First-principles data

When Ca3P3N7 (P2/c) is calculated with r2SCAN, the B/G is 2.10, the compressional wave velocity is 7.34 km s⁻¹, the transverse elastic wave velocity vt is 3.96 km s⁻¹, the Debye-averaged speed of sound is 4.42 km s⁻¹, the Debye characteristic temperature is 570 K and the minimum lattice contribution to the thermal conductivity is 1.6 W m-1 K-1. When Ge4P3 (R-3m) is calculated with r2SCAN+rVV10 (remark: metallic, and in good metals electrons carry most of the heat), the B/G is 1.59, the compressional wave velocity is 5.01 km s⁻¹, the transverse elastic wave velocity vt is 2.93 km s⁻¹, the Debye-averaged speed of sound is 3.25 km s⁻¹, the Debye characteristic temperature is 370 K and the minimum lattice contribution to the thermal conductivity is 0.88 W m-1 K-1. When the strontium magnesium copper germanide SrMgCuGe2 (I-4m2) is calculated with r2SCAN (remark: metallic, and in good metals electrons carry most of the heat), the B/G is 1.39, the compressional wave velocity is 4.89 km s⁻¹, the transverse elastic wave velocity vt is 2.97 km s⁻¹, the Debye-averaged speed of sound is 3.28 km s⁻¹, the Debye characteristic temperature is 356 K and the minimum lattice contribution to the thermal conductivity is 0.80 W m-1 K-1. When the Hf-Fe-Pt-Bi compound Hf2FePtBi2 (I-42d) is calculated with r2SCAN, the B/G is 2.32, the compressional wave velocity is 3.97 km s⁻¹, the transverse elastic wave velocity vt is 2.08 km s⁻¹, the Debye-averaged speed of sound is 2.32 km s⁻¹, the Debye characteristic temperature is 251 K and the minimum lattice contribution to the thermal conductivity is 0.59 W m-1 K-1. We ran r2SCAN on Hf4GaC2Te (P-6m2) (remark: metallic, and in good metals electrons carry most of the heat) and found that its B/G is 1.40, its compressional wave velocity is 5.01 km s⁻¹, its transverse elastic wave velocity vt is 3.03 km s⁻¹, its Debye-averaged speed of sound is 3.35 km s⁻¹, its Debye characteristic temperature is 389 K and its minimum lattice contribution to the thermal conductivity is 0.94 W m-1 K-1. We ran r2SCAN on the lanthanum cobalt palladium germanide LaCoPdGe2 (I-4m2) (remark: metallic, and in good metals electrons carry most of the heat) and found that its B/G is 1.78, its compressional wave velocity is 4.86 km s⁻¹, its transverse elastic wave velocity vt is 2.75 km s⁻¹, its Debye-averaged speed of sound is 3.06 km s⁻¹, its Debye characteristic temperature is 344 K and its minimum lattice contribution to the thermal conductivity is 0.82 W m-1 K-1. We ran r2SCAN on the La-Zn-In compound La3Zn8In3 (Immm) (remark: metallic, and in good metals electrons carry most of the heat) and found that its B/G is 1.80, its compressional wave velocity is 4.06 km s⁻¹, its transverse elastic wave velocity vt is 2.29 km s⁻¹, its Debye-averaged speed of sound is 2.55 km s⁻¹, its Debye characteristic temperature is 274 K and its minimum lattice contribution to the thermal conductivity is 0.63 W m-1 K-1. When vanadium(IV) oxide(M2) is calculated with r2SCAN+U, the B/G is 2.16, the compressional wave velocity is 8.70 km s⁻¹, the transverse elastic wave velocity vt is 4.66 km s⁻¹, the Debye-averaged speed of sound is 5.20 km s⁻¹, the Debye characteristic temperature is 722 K and the minimum lattice contribution to the thermal conductivity is 2.2 W m-1 K-1. As measured, VO2 (semiconducting (low-temperature), P21/c) has a Debye temperature of 750 K (150 to 300 K, calorimetric, heat capacity). We ran r2SCAN on the Ti-Nb-Zn compound Ti2NbZn6 (P6/mmm) (remark: metallic, and in good metals electrons carry most of the heat) and found that its B/G is 1.47, its compressional wave velocity is 5.79 km s⁻¹, its transverse elastic wave velocity vt is 3.46 km s⁻¹, its Debye-averaged speed of sound is 3.83 km s⁻¹, its Debye characteristic temperature is 462 K and its minimum lattice contribution to the thermal conductivity is 1.2 W m-1 K-1. We ran r2SCAN on Y6AgZn5 (Cmmm) (remark: metallic, and in good metals electrons carry most of the heat) and found that its B/G is 1.88, its compressional wave velocity is 4.40 km s⁻¹, its transverse elastic wave velocity vt is 2.45 km s⁻¹, its Debye-averaged speed of sound is 2.73 km s⁻¹, its Debye characteristic temperature is 287 K and its minimum lattice contribution to the thermal conductivity is 0.64 W m-1 K-1. When the Ti-Pd-Sn compound Ti2Pd2Sn (R-3m) is calculated with r2SCAN (remark: metallic, and in good metals electrons carry most of the heat), the B/G is 4.10, the compressional wave velocity is 4.77 km s⁻¹, the transverse elastic wave velocity vt is 2.05 km s⁻¹, the Debye-averaged speed of sound is 2.31 km s⁻¹, the Debye characteristic temperature is 270 K and the minimum lattice contribution to the thermal conductivity is 0.76 W m-1 K-1. When Ba3In2GeSi (Imm2) is calculated with r2SCAN (remark: metallic, and in good metals electrons carry most of the heat), the B/G is 1.62, the compressional wave velocity is 3.53 km s⁻¹, the transverse elastic wave velocity vt is 2.05 km s⁻¹, the Debye-averaged speed of sound is 2.28 km s⁻¹, the Debye characteristic temperature is 209 K and the minimum lattice contribution to the thermal conductivity is 0.40 W m-1 K-1. We ran r2SCAN on Sr6YAl(BO3)6 (R-3) and found that its B/G is 1.85, its compressional wave velocity is 6.13 km s⁻¹, its transverse elastic wave velocity vt is 3.44 km s⁻¹, its Debye-averaged speed of sound is 3.82 km s⁻¹, its Debye characteristic temperature is 496 K and its minimum lattice contribution to the thermal conductivity is 1.4 W m-1 K-1. When the barium scandium phosphide Ba3ScP3 (P21/c) is calculated with r2SCAN+rVV10, the B/G is 2.64, the compressional wave velocity is 3.87 km s⁻¹, the transverse elastic wave velocity vt is 1.94 km s⁻¹, the Debye-averaged speed of sound is 2.18 km s⁻¹, the Debye characteristic temperature is 203 K and the minimum lattice contribution to the thermal conductivity is 0.42 W m-1 K-1. When C12H17NO3S (P-1) is calculated with r2SCAN+rVV10, the B/G is 1.90, the compressional wave velocity is 3.88 km s⁻¹, the transverse elastic wave velocity vt is 2.16 km s⁻¹, the Debye-averaged speed of sound is 2.40 km s⁻¹, the Debye characteristic temperature is 346 K and the minimum lattice contribution to the thermal conductivity is 1.1 W m-1 K-1. When ZrSnSe3S (Pmn21) is calculated with r2SCAN+rVV10, the B/G is 1.78, the compressional wave velocity is 3.21 km s⁻¹, the transverse elastic wave velocity vt is 1.82 km s⁻¹, the Debye-averaged speed of sound is 2.02 km s⁻¹, the Debye characteristic temperature is 204 K and the minimum lattice contribution to the thermal conductivity is 0.44 W m-1 K-1. We ran r2SCAN on the gold tin phosphide AuSn3P2 (I4/mmm) (remark: metallic, and in good metals electrons carry most of the heat) and found that its B/G is 2.36, its compressional wave velocity is 4.04 km s⁻¹, its transverse elastic wave velocity vt is 2.10 km s⁻¹, its Debye-averaged speed of sound is 2.35 km s⁻¹, its Debye characteristic temperature is 250 K and its minimum lattice contribution to the thermal conductivity is 0.59 W m-1 K-1. We ran r2SCAN on the lanthanum magnesium copper germanide LaMgCuGe2 (I-4m2) (remark: metallic, and in good metals electrons carry most of the heat) and found that its B/G is 1.82, its compressional wave velocity is 4.70 km s⁻¹, its transverse elastic wave velocity vt is 2.65 km s⁻¹, its Debye-averaged speed of sound is 2.95 km s⁻¹, its Debye characteristic temperature is 323 K and its minimum lattice contribution to the thermal conductivity is 0.75 W m-1 K-1. We ran r2SCAN on Sr6CuRu2O12 (C2/m) and found that its B/G is 2.44, its compressional wave velocity is 5.84 km s⁻¹, its transverse elastic wave velocity vt is 3.01 km s⁻¹, its Debye-averaged speed of sound is 3.37 km s⁻¹, its Debye characteristic temperature is 418 K and its minimum lattice contribution to the thermal conductivity is 1.1 W m-1 K-1. We ran r2SCAN on Zr3GeCN (P-3m1) (remark: metallic, and in good metals electrons carry most of the heat) and found that its B/G is 1.77, its compressional wave velocity is 6.79 km s⁻¹, its transverse elastic wave velocity vt is 3.85 km s⁻¹, its Debye-averaged speed of sound is 4.28 km s⁻¹, its Debye characteristic temperature is 517 K and its minimum lattice contribution to the thermal conductivity is 1.3 W m-1 K-1. We ran r2SCAN on the Ta-In compound Ta5In (Cmmm) (remark: metallic, and in good metals electrons carry most of the heat) and found that its B/G is 2.75, its compressional wave velocity is 4.20 km s⁻¹, its transverse elastic wave velocity vt is 2.08 km s⁻¹, its Debye-averaged speed of sound is 2.33 km s⁻¹, its Debye characteristic temperature is 263 K and its minimum lattice contribution to the thermal conductivity is 0.67 W m-1 K-1. When the Y-Fe-Ga compound Y4Fe3Ga16 (P4/mmm) is calculated with r2SCAN (remark: metallic, and in good metals electrons carry most of the heat), the B/G is 1.51, the compressional wave velocity is 4.89 km s⁻¹, the transverse elastic wave velocity vt is 2.90 km s⁻¹, the Debye-averaged speed of sound is 3.21 km s⁻¹, the Debye characteristic temperature is 368 K and the minimum lattice contribution to the thermal conductivity is 0.88 W m-1 K-1. We ran r2SCAN+rVV10 on C14H12ClN5 (P-1) and found that its B/G is 1.82, its compressional wave velocity is 3.90 km s⁻¹, its transverse elastic wave velocity vt is 2.20 km s⁻¹, its Debye-averaged speed of sound is 2.45 km s⁻¹, its Debye characteristic temperature is 338 K and its minimum lattice contribution to the thermal conductivity is 0.99 W m-1 K-1. We ran r2SCAN+rVV10 on the Ba-Bi compound Ba3Bi4 (Cmcm) (remark: metallic, and in good metals electrons carry most of the heat) and found that its B/G is 2.01, its compressional wave velocity is 2.74 km s⁻¹, its transverse elastic wave velocity vt is 1.50 km s⁻¹, its Debye-averaged speed of sound is 1.67 km s⁻¹, its Debye characteristic temperature is 146 K and its minimum lattice contribution to the thermal conductivity is 0.28 W m-1 K-1. When the strontium platinum gallium antimonide Sr2Pt4Ga3Sb (P-4m2) is calculated with r2SCAN (remark: metallic, and in good metals electrons carry most of the heat), the B/G is 5.06, the compressional wave velocity is 3.57 km s⁻¹, the transverse elastic wave velocity vt is 1.41 km s⁻¹, the Debye-averaged speed of sound is 1.60 km s⁻¹, the Debye characteristic temperature is 174 K and the minimum lattice contribution to the thermal conductivity is 0.47 W m-1 K-1. When the lanthanum vanadium nickel phosphide LaVNiP2 (I-4m2) is calculated with r2SCAN (remark: metallic, and in good metals electrons carry most of the heat), the B/G is 2.01, the compressional wave velocity is 5.48 km s⁻¹, the transverse elastic wave velocity vt is 3.00 km s⁻¹, the Debye-averaged speed of sound is 3.34 km s⁻¹, the Debye characteristic temperature is 384 K and the minimum lattice contribution to the thermal conductivity is 0.95 W m-1 K-1. When C20H20N4O18Tb2 (P-1) is calculated with r2SCAN+rVV10, the B/G is 2.14, the compressional wave velocity is 4.17 km s⁻¹, the transverse elastic wave velocity vt is 2.24 km s⁻¹, the Debye-averaged speed of sound is 2.50 km s⁻¹, the Debye characteristic temperature is 356 K and the minimum lattice contribution to the thermal conductivity is 1.1 W m-1 K-1. We ran r2SCAN on the Pt-Ga-Sn compound Pt9GaSn2 (P4/mmm) (remark: metallic, and in good metals electrons carry most of the heat) and found that its B/G is 3.19, its compressional wave velocity is 4.23 km s⁻¹, its transverse elastic wave velocity vt is 1.99 km s⁻¹, its Debye-averaged speed of sound is 2.24 km s⁻¹, its Debye characteristic temperature is 266 K and its minimum lattice contribution to the thermal conductivity is 0.72 W m-1 K-1. When SrSn3Te4 (Cmmm) is calculated with r2SCAN+rVV10, the B/G is 1.72, the compressional wave velocity is 3.61 km s⁻¹, the transverse elastic wave velocity vt is 2.07 km s⁻¹, the Debye-averaged speed of sound is 2.29 km s⁻¹, the Debye characteristic temperature is 212 K and the minimum lattice contribution to the thermal conductivity is 0.42 W m-1 K-1. We ran r2SCAN on the magnesium manganese vanadium sulfide Mg2Mn3VS8 (C2/m) and found that its B/G is 2.85, its compressional wave velocity is 5.79 km s⁻¹, its transverse elastic wave velocity vt is 2.83 km s⁻¹, its Debye-averaged speed of sound is 3.18 km s⁻¹, its Debye characteristic temperature is 352 K and its minimum lattice contribution to the thermal conductivity is 0.88 W m-1 K-1. We ran r2SCAN on the Zr-Au-Zn compound ZrAu2Zn3 (P6/mmm) (remark: metallic, and in good metals electrons carry most of the heat) and found that its B/G is 2.36, its compressional wave velocity is 4.37 km s⁻¹, its transverse elastic wave velocity vt is 2.28 km s⁻¹, its Debye-averaged speed of sound is 2.55 km s⁻¹, its Debye characteristic temperature is 296 K and its minimum lattice contribution to the thermal conductivity is 0.76 W m-1 K-1. We ran r2SCAN on ErHP4O12 (P21/c) and found that its B/G is 1.23, its compressional wave velocity is 4.82 km s⁻¹, its transverse elastic wave velocity vt is 3.01 km s⁻¹, its Debye-averaged speed of sound is 3.32 km s⁻¹, its Debye characteristic temperature is 424 K and its minimum lattice contribution to the thermal conductivity is 1.1 W m-1 K-1.